When AuMg(113) in P42/mmc is calculated with r2SCAN, the surface energy is 0.95 J/m².

When Al4CoY(101) in Pmma (NSP calculation) is calculated with r2SCAN, the surface energy is 1.56 J/m².

When ZnCo2Fe(210) in Fm-3m is calculated with r2SCAN, the surface energy is 2.23 J/m².

When IrSbTe in Pmn21 (NSP calculation) is calculated with r²SCAN+rVV10, the density is 10.64 g/cm³ and the cohesive energy is 4.77 eV/atom. When IrSbTe (pyrite type, P213) is measured, the density is 11.2 g/cm³ (298 K, ordered, X-ray density).

We ran r2SCAN on CoFeYB2 in I-4m2 and found that its volume is 12.0 Å³ per atom.

We ran r²SCAN+U, by a search for non-collinear orders on Nb3MnLi3O7 in P3m1 and found that its net moment with spins free to turn is 0.00 μB per formula unit.

When Mn4(SeO3)3(TeO3) in Pm is calculated with r²SCAN+U, the net magnetic moment is 0.00 μB per atom.

When GaCo4Mn4Ti7 in P-43m (double counting: fixed, bands: pbesol, kelvin: 600) is calculated with PBEsol+DMFT at 600 K with a fixed double counting, the magnetic ions' share of the states at the poorer edge of the gap by DMFT, taken as 0 if there is no gap or a wide band sets it is 0.00 %.